Q: What does LAK on r2SCAN geometries give for an O atom (bonded to 2 In and 1 Ga; 3.28 Å from the defect) at an O vacancy (charge 0; the missing O was bonded to 1 In, 1 Ga and 1 Zn; nearest metals Ga at 1.5 Å, Zn at 1.7 Å, In at 2.1 Å, Ga at 2.8 Å and Ga at 3.3 Å) in a-InGaZnO4 at a low density of 5.53 g/cm³ (remark: such values missed their lab check; a learned potential made the glass)?
A: The ¹⁷O quadrupolar coupling constant C_Q is 4.20 MHz.